Co3Pt2O6(OH)4 [P-1] / r²SCAN / atomic volume 9.4 Å³ per atom